Simulation summary

transition-state theory on PBEsol predicts that an isolated Mo adatom on Ir(111) covered with 0.25 ML of C (remark: not checked against measurements; the added element's arrangement is assumed; the prefactor is assumed, and may be tenfold off) has a site-to-site jump frequency per path along the easiest direction at 25 °C of 4.4e-19 s⁻¹, a site-to-site jump frequency per path along the easiest direction at 100 °C of 1e-12 s⁻¹, a site-to-site jump frequency per path along the easiest direction at 250 °C of 1.9e-05 s⁻¹ and a site-to-site jump frequency per path along the easiest direction at 400 °C of 0.22 s⁻¹.
transition-state theory on PBEsol with r2SCAN+rVV10's prefactor predicts that an individual Ga atom on the (111) surface of Au (remark: the same calculation in r2SCAN+rVV10 missed its lab check on barriers; only a scale, as the barrier is under 3 kT) has a site-to-site jump frequency per path along the easiest direction at 250 °C of 2e+11 s⁻¹ and a site-to-site jump frequency per path along the easiest direction at 400 °C of 3.2e+11 s⁻¹.
transition-state theory on r2SCAN+rVV10 gives an isolated Co adatom on Pt(111) under 3% biaxial compressive strain (remark: not checked against measurements) a site-to-site jump frequency per path along the easiest direction at 25 °C of 2.7e+09 s⁻¹, a site-to-site jump frequency per path along the easiest direction at 100 °C of 1.1e+10 s⁻¹, a site-to-site jump frequency per path along the easiest direction at 250 °C of 5.1e+10 s⁻¹ and a site-to-site jump frequency per path along the easiest direction at 400 °C of 1.2e+11 s⁻¹.
transition-state theory on RPBE with r2SCAN+rVV10's prefactor gives an isolated Mn adatom on Ru(0001) under 3% biaxial compressive strain (remark: not checked against measurements; only a scale, as the barrier is under 3 kT) a site-to-site jump frequency per path along the easiest direction at 250 °C of 1.3e+11 s⁻¹ and a site-to-site jump frequency per path along the easiest direction at 400 °C of 2.4e+11 s⁻¹.
transition-state theory on rev-vdW-DF2 gives an isolated S adatom on the bare RuAl(110) surface (remark: the same calculation in r2SCAN+rVV10 missed its lab check on barriers) a site-to-site jump frequency per path along the easiest direction at 25 °C of 5.5 s⁻¹, a site-to-site jump frequency per path along the easiest direction at 100 °C of 1300 s⁻¹, a site-to-site jump frequency per path along the easiest direction at 250 °C of 690000 s⁻¹ and a site-to-site jump frequency per path along the easiest direction at 400 °C of 2.2e+07 s⁻¹.
transition-state theory on rev-vdW-DF2 with r2SCAN+rVV10's prefactor predicts that a single Mg adatom on monolayer 1T-SnS2 (remark: the same calculation in r2SCAN+rVV10 missed its lab check on barriers) has a site-to-site jump frequency per path along the easiest direction at 25 °C of 5.3 s⁻¹, a site-to-site jump frequency per path along the easiest direction at 100 °C of 1500 s⁻¹, a site-to-site jump frequency per path along the easiest direction at 250 °C of 900000 s⁻¹ and a site-to-site jump frequency per path along the easiest direction at 400 °C of 3.1e+07 s⁻¹.
transition-state theory on RPBE with r2SCAN+rVV10's prefactor predicts that a single Ni atom adsorbed on the Cu(100) surface at a biaxial tensile strain of 3% (remark: not checked against measurements) has a site-to-site jump frequency per path along the easiest direction at 25 °C of 0.14 s⁻¹, a site-to-site jump frequency per path along the easiest direction at 100 °C of 73 s⁻¹, a site-to-site jump frequency per path along the easiest direction at 250 °C of 90000 s⁻¹ and a site-to-site jump frequency per path along the easiest direction at 400 °C of 4.7e+06 s⁻¹.
transition-state theory on rev-vdW-DF2 with r2SCAN+rVV10's prefactor predicts that a single Al adatom on Si(100)-(2×1), with one OH and one H on each dimer, and every OH on the same side of the row (remark: the same calculation in r2SCAN+rVV10 missed its lab check on barriers; the adatom is only metastable, as it can react with the surface) has a site-to-site jump frequency per path along the easiest direction at 25 °C of 2900 s⁻¹, a site-to-site jump frequency per path along the easiest direction at 100 °C of 230000 s⁻¹, a site-to-site jump frequency per path along the easiest direction at 250 °C of 3.3e+07 s⁻¹ and a site-to-site jump frequency per path along the easiest direction at 400 °C of 5.3e+08 s⁻¹.
transition-state theory on HSE06//r2SCAN+rVV10 with r2SCAN+rVV10's prefactor predicts that Mn/ML-MoS<sub>2</sub> (single adatom) at 3% biaxial tension (remark: the same calculation in r2SCAN+rVV10 missed its lab check on barriers; the program warned about an electronic state; may depend on the cell and k-mesh; assumes that the spin changes freely along the path; functionals disagree on its spin) has a site-to-site jump frequency per path along the easiest direction at 25 °C of 8.2e+08 s⁻¹, a site-to-site jump frequency per path along the easiest direction at 100 °C of 4.2e+09 s⁻¹, a site-to-site jump frequency per path along the easiest direction at 250 °C of 2.7e+10 s⁻¹ and a site-to-site jump frequency per path along the easiest direction at 400 °C of 7.8e+10 s⁻¹.
transition-state theory on HSE06//r2SCAN+rVV10 with r2SCAN+rVV10's prefactor gives a single Mn adatom on 1L-MoTe<sub>2</sub> (remark: the same calculation in r2SCAN+rVV10 missed its lab check on barriers; assumes that the spin changes freely along the path) a site-to-site jump frequency per path along the easiest direction at 25 °C of 6.7e+07 s⁻¹, a site-to-site jump frequency per path along the easiest direction at 100 °C of 6.2e+08 s⁻¹, a site-to-site jump frequency per path along the easiest direction at 250 °C of 7.9e+09 s⁻¹ and a site-to-site jump frequency per path along the easiest direction at 400 °C of 3.3e+10 s⁻¹.
transition-state theory on r2SCAN+rVV10 with PBEsol's prefactor predicts that an individual N atom on the (0001) surface of Ti (remark: this method missed its lab check on barriers) has a site-to-site jump frequency per path along the easiest direction at 25 °C of 140000 s⁻¹, a site-to-site jump frequency per path along the easiest direction at 100 °C of 5.1e+06 s⁻¹, a site-to-site jump frequency per path along the easiest direction at 250 °C of 3.2e+08 s⁻¹ and a site-to-site jump frequency per path along the easiest direction at 400 °C of 3.2e+09 s⁻¹.
transition-state theory on HSE06//r2SCAN+rVV10 with r2SCAN+rVV10's prefactor predicts that a single S adatom on monolayer WS2 (remark: the same calculation in r2SCAN+rVV10 missed its lab check on barriers; assumes that the spin changes freely along the path) has a site-to-site jump frequency per path along the easiest direction at 25 °C of 1.1e-11 s⁻¹, a site-to-site jump frequency per path along the easiest direction at 100 °C of 9.5e-07 s⁻¹, a site-to-site jump frequency per path along the easiest direction at 250 °C of 0.39 s⁻¹ and a site-to-site jump frequency per path along the easiest direction at 400 °C of 510 s⁻¹.
transition-state theory on RPBE with rev-vdW-DF2's prefactor predicts that a single Al adatom on bare cubic TaN(100), distorted (remark: the same calculation in r2SCAN+rVV10 missed its lab check on barriers; a soft, vacancy-free slab, unlike the real crystal) has a site-to-site jump frequency per path along the easiest direction at 25 °C of 5.3 s⁻¹, a site-to-site jump frequency per path along the easiest direction at 100 °C of 1300 s⁻¹, a site-to-site jump frequency per path along the easiest direction at 250 °C of 660000 s⁻¹ and a site-to-site jump frequency per path along the easiest direction at 400 °C of 2.1e+07 s⁻¹.
transition-state theory on RPBE with r2SCAN+rVV10's prefactor gives a single Sb adatom on Zn(0001) (remark: the same calculation in r2SCAN+rVV10 missed its lab check on barriers) a site-to-site jump frequency per path along the easiest direction at 25 °C of 3.3e+09 s⁻¹, a site-to-site jump frequency per path along the easiest direction at 100 °C of 1.2e+10 s⁻¹ and a site-to-site jump frequency per path along the easiest direction at 250 °C of 5.3e+10 s⁻¹.
transition-state theory on PBEsol predicts that a single W adatom on one layer of pseudomorphic Ir on Rh(111) (remark: not checked against measurements; the added element's arrangement is assumed) has a site-to-site jump frequency per path along the easiest direction at 25 °C of 220 s⁻¹, a site-to-site jump frequency per path along the easiest direction at 100 °C of 24000 s⁻¹, a site-to-site jump frequency per path along the easiest direction at 250 °C of 5.1e+06 s⁻¹ and a site-to-site jump frequency per path along the easiest direction at 400 °C of 9.8e+07 s⁻¹.
transition-state theory on PBEsol with r2SCAN+rVV10's prefactor gives a single Ni atom adsorbed on the Mo(110) surface at a biaxial tensile strain of 1.5% (remark: not checked against measurements) a site-to-site jump frequency per path along the easiest direction at 25 °C of 45000 s⁻¹, a site-to-site jump frequency per path along the easiest direction at 100 °C of 1.4e+06 s⁻¹, a site-to-site jump frequency per path along the easiest direction at 250 °C of 7.2e+07 s⁻¹ and a site-to-site jump frequency per path along the easiest direction at 400 °C of 6.4e+08 s⁻¹.
transition-state theory on r2SCAN+rVV10 with RPBE's prefactor predicts that an individual Ge atom on the (111) surface of Ni (remark: this method missed its lab check on barriers; only a scale, as the barrier is under 3 kT) has a site-to-site jump frequency per path along the easiest direction at 250 °C of 1.5e+11 s⁻¹ and a site-to-site jump frequency per path along the easiest direction at 400 °C of 2.7e+11 s⁻¹.